crystal  symmetry  system  functional  remark  result  expt.
AgBC₄As₄  P4̄3m  -  r²SCAN  -  strong-absorption edge at α = 10 × 10⁴ cm⁻¹ 2.952 eV; reflectivity at 589 nm 17.62 %; refractive index n (λ = 589 nm) 2.447; imaginary refractive index (589 nm) 0.000; refractive index n (λ = 193 nm) 1.464; imaginary refractive index (193 nm) 0.529  -
Ga₂Au₂Ni₃  R3̄m  -  BEEF-vdW  -  density of states within about 0.2 eV of the Fermi energy 0.568 states/eV per atom  -
FeY₂C₂  C2/m  +3% (001) biaxial strain  GGA-PBEsol  -  net magnetization 0.15 Bohr magnetons per atom  -
SnFeNa₂S₄  Fmm2  -  DFT-LDA  doubtful: it includes the strain energy of another functional's geometry  formation energy -0.69 eV/atom  -
alpha-cristobalite SiO₂  P4₁2₁2  under +4.5% shear between [001] and [110]  GGA-PBEsol  -  average electron effective mass 0.54 m_e  SiO2 (amorphous): electron mass 0.5 m_e (film, tunnelling effective mass, thermally grown thin oxide, Fowler-Nordheim tunnelling)
Co5NiTe8  F-43m  -  MACE-MPA-0 (machine-learned potential)  -  incompressibility 89 GPa  -
Ni₄Ta₃  I4/mmm  -  GGA-PBEsol  -  atomic volume 13.5 Å³ per atom  -
Au  P6/mmm  -  r²SCAN  -  ρ 17.38 g/cm³; mean nearest-neighbour (NN) spacing 2.769 angstrom; unit-cell parameter a 2.802 angstrom; cell length c 2.769 angstrom; average Au-site bond length (8 nearest neighbors) 2.794 angstrom  Au (Fm-3m): density 19.32 g/cm³ (cast)